reaction IrH(CO)4(g) → Ir(s) + 4 CO(g) + 1/2 H2(g) by optB88-vdW//rev-vdW-DF2 (remark: this method missed its lab check, putting depositions too far uphill) => ZPE-uncorrected reaction energy (electronic energies only) 2.49 eV, ΔrG at 200 °C, pi = 1 bar for every gas 0.02 eV, ΔrG at 300 °C, pi = 1 bar for every gas -0.45 eV, ΔrG at 400 °C, pi = 1 bar for every gas -0.91 eV
reaction Si3H8(g) → 3 Si(s) + 4 H2(g) by RPBE//rev-vdW-DF2 (remark: not checked against measurements) => ZPE-uncorrected reaction energy (electronic energies only) -0.21 eV, ΔrG at 200 °C, pi = 1 bar for every gas -1.63 eV, ΔrG at 300 °C, pi = 1 bar for every gas -1.89 eV, ΔrG at 400 °C, pi = 1 bar for every gas -2.16 eV
the reaction MoCp(CO)2(NO)(g) + 4/3 O3(g) → Mo(s) + 7 CO(g) + 5/2 H2(g) + 1/2 N2(g) by r2SCAN+rVV10//rev-vdW-DF2 (remark: this method missed its lab check, putting depositions too far uphill) => ZPE-uncorrected reaction energy (electronic energies only) -3.29 eV, ΔrG at 200 °C, pi = 1 bar for every gas -9.45 eV, ΔrG at 300 °C, pi = 1 bar for every gas -10.56 eV, ΔrG at 400 °C, pi = 1 bar for every gas -11.67 eV
reaction 16/3 Al3Sc(s) + [Sc(N(CH3)2)3]2(g) → 4 Al4C3(s) + 4/3 ScH2(s) + 6 ScN(s) + 50/3 H2(g) by RPBE//rev-vdW-DF2 (remark: this method missed its lab check, putting depositions too far uphill) => ZPE-uncorrected reaction energy (electronic energies only) -5.97 eV, ΔrG at 200 °C, pi = 1 bar for every gas -17.51 eV, ΔrG at 300 °C, pi = 1 bar for every gas -19.07 eV, ΔrG at 400 °C, pi = 1 bar for every gas -20.67 eV
the reaction Ir(acac)3(g) + AlI3(g) + 21/2 H2(g) → IrAl(s) + 15/2 C2H4(g) + 3/2 I2(g) + 6 H2O(g), acac: acetylacetonate by r2SCAN+rVV10//rev-vdW-DF2 (remark: this method missed its lab check, putting depositions too far uphill) => ZPE-uncorrected reaction energy (electronic energies only) 1.24 eV, ΔrG at 200 °C, pi = 1 bar for every gas -0.81 eV, ΔrG at 300 °C, pi = 1 bar for every gas -1.48 eV, ΔrG at 400 °C, pi = 1 bar for every gas -2.11 eV
the reaction 1/2 CoSi(s) + SiH2Cl2(g) → 1/2 CoSi2(s) + 1/2 SiCl4(g) + H2(g) by RPBE//rev-vdW-DF2 (remark: not checked against measurements) => ZPE-uncorrected reaction energy (electronic energies only) -0.03 eV, ΔrG at 200 °C, pi = 1 bar for every gas -0.21 eV, ΔrG at 300 °C, pi = 1 bar for every gas -0.24 eV, ΔrG at 400 °C, pi = 1 bar for every gas -0.27 eV
the reaction Ni(tmeda)Cl2(g) + 2 SiH3CH3(g) → NiSi2(s) + tmeda(g) + C2H2(g) + 4 H2(g) + 2 HCl(g), tmeda: tetramethylethylenediamine by rev-vdW-DF2 (remark: this method missed its lab check, putting depositions too far uphill) => ZPE-uncorrected reaction energy (electronic energies only) 3.23 eV, ΔrG at 200 °C, pi = 1 bar for every gas -0.40 eV, ΔrG at 300 °C, pi = 1 bar for every gas -1.03 eV, ΔrG at 400 °C, pi = 1 bar for every gas -1.66 eV
reaction 3 Ir(C2H4)2Cp(g) + 10 SiH3Cl(g) → Ir3Si5(s) + 3 CpH(g) + 5 SiCl2(g) + 6 C2H4(g) + 27/2 H2(g) by optB88-vdW//rev-vdW-DF2 (remark: this method missed its lab check, putting depositions too far uphill) => ZPE-uncorrected reaction energy (electronic energies only) 1.00 eV, ΔrG at 200 °C, pi = 1 bar for every gas -8.79 eV, ΔrG at 300 °C, pi = 1 bar for every gas -10.64 eV, ΔrG at 400 °C, pi = 1 bar for every gas -12.50 eV
reaction RhH(PF3)4(g) + 2 SiH3Cl(g) → RhSi(s) + 4 PF3(g) + SiCl2(g) + 7/2 H2(g) by RPBE//rev-vdW-DF2 (remark: this method missed its lab check, putting depositions too far uphill) => ZPE-uncorrected reaction energy (electronic energies only) 1.24 eV, ΔrG at 200 °C, pi = 1 bar for every gas -2.79 eV, ΔrG at 300 °C, pi = 1 bar for every gas -3.54 eV, ΔrG at 400 °C, pi = 1 bar for every gas -4.28 eV
reaction CoCp(CO)2(g) + 3 SiH2Cl2(g) → CoSi2(s) + SiCl2(g) + 5/2 C2H2(g) + 2 CO(g) + H2(g) + 4 HCl(g) by RPBE//rev-vdW-DF2 (remark: this method missed its lab check, putting depositions too far uphill) => ZPE-uncorrected reaction energy (electronic energies only) 9.26 eV, ΔrG at 200 °C, pi = 1 bar for every gas 4.41 eV, ΔrG at 300 °C, pi = 1 bar for every gas 3.50 eV, ΔrG at 400 °C, pi = 1 bar for every gas 2.58 eV
reaction Rh(acac)(cod)(g) + 24 H2O(g) → Rh(s) + 13 CO2(g) + 67/2 H2(g), acac: acetylacetonate, cod: 1,5-cyclooctadiene by r2SCAN+rVV10//rev-vdW-DF2 (remark: this method missed its lab check, putting depositions too far uphill) => ZPE-uncorrected reaction energy (electronic energies only) 15.06 eV, ΔrG at 200 °C, pi = 1 bar for every gas -2.37 eV, ΔrG at 300 °C, pi = 1 bar for every gas -4.74 eV, ΔrG at 400 °C, pi = 1 bar for every gas -7.21 eV
reaction Ru3(CO)12(g) → 3 Ru(s) + 6 C(s) + 6 CO2(g) by r2SCAN+rVV10//rev-vdW-DF2 (remark: this method missed its lab check, putting depositions too far uphill) => ZPE-uncorrected reaction energy (electronic energies only) -5.62 eV, ΔrG at 200 °C, pi = 1 bar for every gas -7.99 eV, ΔrG at 300 °C, pi = 1 bar for every gas -8.47 eV, ΔrG at 400 °C, pi = 1 bar for every gas -8.94 eV
reaction Ti(N(CH3)2)2Cl2(g) + 3 Al(CH3)3(g) → Al3Ti(s) + 2 CH3NCH2(g) + 9/2 C2H6(g) + 2 HCl(g) by RPBE//rev-vdW-DF2 (remark: this method missed its lab check, putting depositions too far uphill) => ZPE-uncorrected reaction energy (electronic energies only) 1.43 eV, ΔrG at 200 °C, pi = 1 bar for every gas -0.35 eV, ΔrG at 300 °C, pi = 1 bar for every gas -0.71 eV, ΔrG at 400 °C, pi = 1 bar for every gas -1.07 eV
the reaction Ru(C2H5)Cp(CO)2(g) + 19/3 O3(g) → Ru(s) + 7 CO2(g) + 2 CO(g) + 5 H2O(g) by rev-vdW-DF2 (remark: this method missed its lab check, putting depositions too far uphill) => ZPE-uncorrected reaction energy (electronic energies only) -46.20 eV, ΔrG at 200 °C, pi = 1 bar for every gas -50.46 eV, ΔrG at 300 °C, pi = 1 bar for every gas -51.38 eV, ΔrG at 400 °C, pi = 1 bar for every gas -52.29 eV
reaction 3 Mo(PF3)6(g) + 1/2 Si2H6(g) → Mo3Si(s) + 18 PF3(g) + 3/2 H2(g) by optB88-vdW//rev-vdW-DF2 (remark: this method missed its lab check, putting depositions too far uphill) => ZPE-uncorrected reaction energy (electronic energies only) 8.21 eV, ΔrG at 200 °C, pi = 1 bar for every gas -5.46 eV, ΔrG at 300 °C, pi = 1 bar for every gas -8.03 eV, ΔrG at 400 °C, pi = 1 bar for every gas -10.55 eV
reaction NbCp(CO)4(g) + 2 SiH4(g) → NbSi2(s) + 5/2 C2H2(g) + 4 CO(g) + 4 H2(g) by RPBE//rev-vdW-DF2 (remark: this method missed its lab check, putting depositions too far uphill) => ZPE-uncorrected reaction energy (electronic energies only) 6.70 eV, ΔrG at 200 °C, pi = 1 bar for every gas 1.21 eV, ΔrG at 300 °C, pi = 1 bar for every gas 0.18 eV, ΔrG at 400 °C, pi = 1 bar for every gas -0.85 eV
reaction TiBr4(g) + 3/2 NH3(g) → TiN(s) + 1/4 NHNH(g) + 4 HBr(g) by r2SCAN+rVV10//rev-vdW-DF2 (remark: this method missed its lab check, putting depositions too far uphill) => ZPE-uncorrected reaction energy (electronic energies only) 2.99 eV, ΔrG at 200 °C, pi = 1 bar for every gas 1.58 eV, ΔrG at 300 °C, pi = 1 bar for every gas 1.38 eV, ΔrG at 400 °C, pi = 1 bar for every gas 1.19 eV
reaction 7/2 IrSi(s) + Ir(acac)(CO)2(g) → 3/2 Ir3Si(s) + 2 SiO2(s) + 21/4 C(s) + 7/4 CH4(g), acac: acetylacetonate by rev-vdW-DF2 (remark: this method missed its lab check, putting depositions too far uphill) => ZPE-uncorrected reaction energy (electronic energies only) -9.79 eV, ΔrG at 200 °C, pi = 1 bar for every gas -9.43 eV, ΔrG at 300 °C, pi = 1 bar for every gas -9.35 eV, ΔrG at 400 °C, pi = 1 bar for every gas -9.25 eV
reaction 2 Ru(dmbd)(CO)3(g) + 3 SiH3CH3(g) → Ru2Si3(s) + 15/2 C2H2(g) + 6 CO(g) + 23/2 H2(g), dmbd: 2,3-dimethylbutadiene by RPBE//rev-vdW-DF2 (remark: this method missed its lab check, putting depositions too far uphill) => ZPE-uncorrected reaction energy (electronic energies only) 21.99 eV, ΔrG at 200 °C, pi = 1 bar for every gas 6.58 eV, ΔrG at 300 °C, pi = 1 bar for every gas 3.89 eV, ΔrG at 400 °C, pi = 1 bar for every gas 1.18 eV
reaction 2 Ni(EtCp)2(g) + SiCl4(g) + 4 H2(g) → Ni2Si(s) + 4 EtCpH(g) + 4 HCl(g), EtCpH: 1-ethylcyclopentadiene by r2SCAN+rVV10//rev-vdW-DF2 (remark: this method missed its lab check, putting depositions too far uphill) => ZPE-uncorrected reaction energy (electronic energies only) 0.38 eV, ΔrG at 200 °C, pi = 1 bar for every gas -0.40 eV, ΔrG at 300 °C, pi = 1 bar for every gas -0.61 eV, ΔrG at 400 °C, pi = 1 bar for every gas -0.83 eV
reaction Ti(CH3)Cl3(g) + 5 Al(CH3)2Cl(g) + 7/2 H2(g) → TiAl(s) + 4 Al(CH3)Cl2(g) + 7 CH4(g) by r2SCAN+rVV10//rev-vdW-DF2 (remark: this method missed its lab check, putting depositions too far uphill) => ZPE-uncorrected reaction energy (electronic energies only) -5.07 eV, ΔrG at 200 °C, pi = 1 bar for every gas -4.65 eV, ΔrG at 300 °C, pi = 1 bar for every gas -4.68 eV, ΔrG at 400 °C, pi = 1 bar for every gas -4.70 eV
net deposition reaction MoF5 (g) + 13⁄4 SiH3Cl (g) -> MoSi2 (s) + 5⁄4 SiF4 (g) + 13⁄4 H2 (g) + 13⁄4 HCl (g) by rev-vdW-DF2 (remark: this method missed its lab check, putting depositions too far uphill) => ZPE-uncorrected reaction energy (electronic energies only) -5.17 eV, ΔrG at 200 °C, pi = 1 bar for every gas -6.72 eV, ΔrG at 300 °C, pi = 1 bar for every gas -7.02 eV, ΔrG at 400 °C, pi = 1 bar for every gas -7.32 eV
reaction AlH3(N(CH3)3)(g) + RuO4(g) → RuAl(s) + 1/6 N(CH3)3(g) + 5/6 CH3NCH2(g) + 5/6 CO(g) + 19/6 H2O(g) by optB88-vdW//rev-vdW-DF2 (remark: this method missed its lab check, putting depositions too far uphill) => ZPE-uncorrected reaction energy (electronic energies only) -4.61 eV, ΔrG at 200 °C, pi = 1 bar for every gas -6.73 eV, ΔrG at 300 °C, pi = 1 bar for every gas -7.19 eV, ΔrG at 400 °C, pi = 1 bar for every gas -7.65 eV
the reaction Ti(N(CH3)2)2Cl2(g) + 2 SiCl4(g) + 4 H2(g) → TiSi2(s) + 2 CH3NCH2(g) + 10 HCl(g) by optB88-vdW//rev-vdW-DF2 (remark: this method missed its lab check, putting depositions too far uphill) => ZPE-uncorrected reaction energy (electronic energies only) 11.18 eV, ΔrG at 200 °C, pi = 1 bar for every gas 7.28 eV, ΔrG at 300 °C, pi = 1 bar for every gas 6.53 eV, ΔrG at 400 °C, pi = 1 bar for every gas 5.79 eV
reaction Ni(iPr-dad)2(g) + 2 SiH3Cl(g) → NiSi(s) + 10/3 CH3CHCH2(g) + SiCl2(g) + 2 CH3CN(g) + 2 HCN(g) + 5 H2(g), iPr-dad: 1,4-diisopropyl-1,4-diazabutadiene by RPBE//rev-vdW-DF2 (remark: this method missed its lab check, putting depositions too far uphill) => ZPE-uncorrected reaction energy (electronic energies only) 4.35 eV, ΔrG at 200 °C, pi = 1 bar for every gas -4.58 eV, ΔrG at 300 °C, pi = 1 bar for every gas -6.19 eV, ΔrG at 400 °C, pi = 1 bar for every gas -7.81 eV
the reaction Cu(acac)2(g) + 8 Al(CH3)2Cl(g) → CuAl2(s) + 2 Al(acac)(CH3)2(g) + 4 Al(CH3)Cl2(g) + 8 CH3(g), acac: acetylacetonate by r2SCAN+rVV10//rev-vdW-DF2 (remark: this method missed its lab check, putting depositions too far uphill) => ZPE-uncorrected reaction energy (electronic energies only) 7.97 eV, ΔrG at 200 °C, pi = 1 bar for every gas 4.55 eV, ΔrG at 300 °C, pi = 1 bar for every gas 3.97 eV, ΔrG at 400 °C, pi = 1 bar for every gas 3.40 eV
reaction 2 Al(CH3)3(g) + 1/2 [CoCl2]2(g) + H2(g) → Co(s) + 2 Al(CH3)2Cl(g) + 2 CH4(g) by r2SCAN+rVV10//rev-vdW-DF2 (remark: this method missed its lab check, putting depositions too far uphill) => ZPE-uncorrected reaction energy (electronic energies only) -4.11 eV, ΔrG at 200 °C, pi = 1 bar for every gas -3.98 eV, ΔrG at 300 °C, pi = 1 bar for every gas -4.00 eV, ΔrG at 400 °C, pi = 1 bar for every gas -4.00 eV
reaction 7 AlH3(N(CH3)3)(g) + Ta(CH3)3Cl2(g) → Al3Ta(s) + 3 AlH2(CH3)(g) + AlHCl2(g) + 7 N(CH3)3(g) + 7 H2(g) by optB88-vdW//rev-vdW-DF2 (remark: this method missed its lab check, putting depositions too far uphill) => ZPE-uncorrected reaction energy (electronic energies only) 2.01 eV, ΔrG at 200 °C, pi = 1 bar for every gas -4.83 eV, ΔrG at 300 °C, pi = 1 bar for every gas -6.13 eV, ΔrG at 400 °C, pi = 1 bar for every gas -7.43 eV
reaction TaBr5(g) + 9 SiH3Cl(g) → TaSi2(s) + 5/2 SiBr2(g) + 9/2 SiCl2(g) + 27/2 H2(g) by rev-vdW-DF2 (remark: this method missed its lab check, putting depositions too far uphill) => ZPE-uncorrected reaction energy (electronic energies only) 7.49 eV, ΔrG at 200 °C, pi = 1 bar for every gas 0.53 eV, ΔrG at 300 °C, pi = 1 bar for every gas -0.76 eV, ΔrG at 400 °C, pi = 1 bar for every gas -2.07 eV
reaction 3/2 MoSi2(s) + Mo(N(CH3)2)4(g) → Si3N4(s) + 5/2 MoC(s) + H2(g) + 11/2 CH4(g) by r2SCAN+rVV10//rev-vdW-DF2 (remark: this method missed its lab check, putting depositions too far uphill) => ZPE-uncorrected reaction energy (electronic energies only) -11.42 eV, ΔrG at 200 °C, pi = 1 bar for every gas -14.95 eV, ΔrG at 300 °C, pi = 1 bar for every gas -15.54 eV, ΔrG at 400 °C, pi = 1 bar for every gas -16.13 eV
reaction IrH(PF3)4(g) + 2 SiH2I2(g) → IrSi(s) + SiI4(g) + 4 PF3(g) + 5/2 H2(g) by r2SCAN+rVV10//rev-vdW-DF2 (remark: this method missed its lab check, putting depositions too far uphill) => ZPE-uncorrected reaction energy (electronic energies only) 1.48 eV, ΔrG at 200 °C, pi = 1 bar for every gas -1.78 eV, ΔrG at 300 °C, pi = 1 bar for every gas -2.39 eV, ΔrG at 400 °C, pi = 1 bar for every gas -2.98 eV
reaction 8/3 IrAl(s) + Ir(acac)(CO)2(g) → 4/3 Al2O3(s) + 11/3 Ir(s) + 21/4 C(s) + 7/4 CH4(g), acac: acetylacetonate by optB88-vdW//rev-vdW-DF2 (remark: this method missed its lab check, putting depositions too far uphill) => ZPE-uncorrected reaction energy (electronic energies only) -11.88 eV, ΔrG at 200 °C, pi = 1 bar for every gas -11.52 eV, ΔrG at 300 °C, pi = 1 bar for every gas -11.43 eV, ΔrG at 400 °C, pi = 1 bar for every gas -11.33 eV